Simulation summary

crystal  symmetry  system  method  remark  result
hydroxyl-covered anatase TiO₂(001) with a terminal OH density of 4.7 × 10¹⁴ cm⁻²  -  C atom (bonded to 2 H, C and S) of intact adsorbed EtSH, θ = 0.78 nm⁻²  r2SCAN on r2SCAN+rVV10 geometries  the real surface's full reconstruction is left out  ground-state partial charge on C from Bader analysis -0.07 e; Bader charge on core-ionised C, counting the hole's positive charge -1.07 e; gain in QTAIM electron population of the adsorbate due to the core hole (exaggerates the charge transfer) 0.15
reaction [Co(H₂O)₆]²⁺ + H₂NSO₃⁻ ⇌ [Co(H₂NSO₃)(H₂O)₅]⁺ + H₂O in aqueous solution  -  ligand, in any protonation state: sulfamate  PBE0-D3(BJ)/SMD//B3LYP-D4 with no outer waters  the same calculation in ωB97M-V/SMD missed its lab check; the method's mean absolute error on like measurements is 8.8 log units  binding constant expressed as log10 K at 25 °C 3.5
gaseous Ir(O)H2  -  name: dihydridooxoiridium  B2GP-PLYP-D3(BJ)//ωB97X-D3(BJ)  not checked against measurements  vertical IP 9.75 eV; ionization energy (adiabatic) 9.17 eV; EA (vertical) 1.96 eV; EA (adiabatic) 2.18 eV; anion vertical electron detachment energy (VEDE) 2.36 eV
non-crystalline SiO₂ with 4.1 surface OH groups per square nanometer  -  butanal adsorbed, slab cell with a surface area of 1.45 nm²  r2SCAN+rVV10  one patch of a glass that a learned potential made; the slab has a lower form  nearest-neighbour distance from the molecule's O to surface H 1.80 Å; total Bader charge of the adsorbed molecule 0.05 e
B4 zinc oxide  -  N-on-O substitution paired with an O monovacancy, charge state +1  r²SCAN  -  Bader atomic charge at a single Zn site (distance to defect centre: 1.4 Å) 1.08 e; Bader atomic charge at a single Zn site (distance to defect centre: 2.1 Å) 1.22 e; average Bader charge of 2 Zn atoms 2.9 Å from the defect center 1.19 e; average Bader charge of 2 Zn atoms 3.1 Å from the defect center 1.21 e; average Bader charge of 2 O atoms 3.6 Å from the defect center -1.26 e; Bader atomic charge at a single Zn site (distance to defect centre: 3.9 Å) 1.21 e
6-cation-layer free-standing (0001) slab of hexagonal wurtzite AlN (P63mc)  -  2×2 cell, adsorbates: NH₂⁻ (positive face) and H⁺ (negative face), coverage 3 per 33 Å² on each face  PBEsol on r2SCAN+rVV10 geometries  not checked against measurements; sensitive to the arrangement of H  vacuum level offset ΔE_vac (positive polar face minus negative polar face) 1.48 eV
[Co(H₂PO₄)₂(H₂O)₄] (solvent: water)  -  octahedral, quartet, ligand bound by 2 phosphoryl O, protonated at phosphoryl O ×4; ligand, in any protonation state: phosphate  B3LYP-D4/C-PCM with no outer waters  -  shortest bond length from Co to the ligand's phosphoryl O 2.093 Å; longest bond length from Co to the ligand's phosphoryl O 2.113 Å; shortest Co–Ow bond distance 2.130 Å; maximum Co–O(water) bond length 2.158 Å
SnS-type SnSe monolayer  -  at -2% biaxial strain, in a form with the cell's two metals shifted opposite ways, on the polar form's lattice  r²SCAN  not checked against measurements  energy difference ΔE relative to the polar phase 69.44 meV per 4-atom cell
otherwise clean GaN(11-20)  -  reaction C2H5* + H* → C2H6(g) (recombinative desorption) at two bonded surface atoms (Ga-C2H5 and N-H), 1.14 nm² cell  transition-state theory on rev-vdW-DF2//r2SCAN+rVV10  r2SCAN+rVV10 missed its lab check on barriers  log10 k (k in s⁻¹) at 700 °C 3.5; log10 k (k in s⁻¹) at 900 °C 5.2; log10 k (k in s⁻¹) at 1100 °C 6.4
an adlayer of atomic Sc on Sc/Si-terminated ScSi(010) (axes c < a < b)  -  1.16 nm² cell  RPBE//rev-vdW-DF2  not checked against measurements  integral formation energy per adsorbate at 0.9 nm⁻², Sc(s) reference 1.39 eV; integral formation energy per adsorbate at 6.9 nm⁻², Sc(s) reference 0.17 eV
gas-phase reaction GeMe3(nBu) → GeMe3 + nBu  -  -  a collision-limit estimate on r2SCAN-D4//PBE0-D3(BJ)  not checked against measurements  log10 of an upper bound on the high-pressure rate constant in s⁻¹ at 200 °C -12.5; log10 of an upper bound on the high-pressure rate constant in s⁻¹ at 300 °C -6.8; log10 of an upper bound on the high-pressure rate constant in s⁻¹ at 400 °C -2.8
(Zn, Zr)-codoped w-AlN with Zn on 8.33% and Zr on 8.33% of cation sites  -  (0001) thin film under 0% biaxial strain, one quasirandom Al₄₀Zn₄Zr₄N₄₈ supercell  r2SCAN+rVV10  not checked against measurements  a 3.165 Å; c-axis lattice constant 5.012 Å
Ta(110) (clean surface)  -  ordered monolayer of the carboxylic acid C13H26O2 (R-COOH → RCOO* + ½ H2, R = dodecyl), coverage 5.21 molecules nm⁻², 2 per surface cell  BEEF-vdW on rev-vdW-DF2 geometries  not checked against measurements  work function of the bare surface 5.01 eV
gas-phase reaction TeH(NHtBu) → Te + tBuNH2  -  -  ωB97M-V//PBE0-D3(BJ)  not checked against measurements; the products need a change of spin  enthalpy of activation, ΔH‡, at T = 298 K for one step 146.8 kJ mol⁻¹; Gibbs free energy of activation at 298 K and 1 bar (one step) 147 kJ mol⁻¹; Gibbs free energy of activation at 500 K and 1 bar (one step) 148 kJ mol⁻¹; Gibbs free energy of activation at 700 K and 1 bar (one step) 149 kJ mol⁻¹
otherwise hydrogen-saturated 2×1 germanium (001) surface  -  band of the Ge-H stretch of GeH bonded to two Ge (one mode per cell) at the reacting site after the step GeH3* → GeH* + H2(g) (at the two atoms of one dimer (Ge-GeH3 and Ge-H)), A_cell = 2.6 nm²  rev-vdW-DF2  the product may have lower forms  d_avg of the bonds involved in the stretching mode 1.624 Å
4H-silicon carbide  P6₃mc  Si monovacancy paired with H in an interstitial position, 4H polytype, charge -1, spin 1, on the hexagonal site of Si, about C3v symmetry, nucleus: Si with 4 C at 1.83 to 1.90 Å, 1.83 Å from the atom with the most spin, mean of 3 alike  r2SCAN on HSE06 geometries  the isotropic part lacks core polarization  isotropic hyperfine constant a(²⁹Si) 12.2 MHz; axial component b of the ²⁹Si hyperfine tensor (A∥ = a + 2b) 0.08 MHz